Calculated properties

We ran r2SCAN meta-GGA on tetragonal Fe7Ge (I4/mmm, No. 139) and found that its ε_1 at 633 nm is -5.9 and its imaginary part of the relative permittivity at 633 nm is 20. We ran r2SCAN meta-GGA on PtCu2Au (P4/mmm) and found that its ε_1 at 633 nm is -11 and its imaginary part of the relative permittivity at 633 nm is 19. We ran r2SCAN meta-GGA on orthorhombic Y2Ni4Ga3 (Cmce, No. 64) and found that its ε_1 at 633 nm is -4.3 and its imaginary part of the relative permittivity at 633 nm is 19. When NiFe(BO3)2 (R-3) is calculated with r²SCAN+U, the ε_1 at 633 nm is 2.2 and the imaginary part of the relative permittivity at 633 nm is 1.7.